| Crystal | System | Method | Remark | Quadrupole coupling C_Q of ⁷¹Ga [MHz] |
|---|---|---|---|---|
| amorphous InGaZnO4 | Ga atom (bonded to 4 O; 3.90 Å from the defect) at interstitial H (charge -1; as H on metal; nearest metals Ga at 1.6 Å, Zn at 2.0 Å, Ga at 2.8 Å, In at 3.0 Å and Ga at 3.3 Å) | LAK on r2SCAN geometries | such values missed their lab check; a learned potential made the glass; usually not the lowest form at this charge; includes a lasting rearrangement of the glass | -11.0 |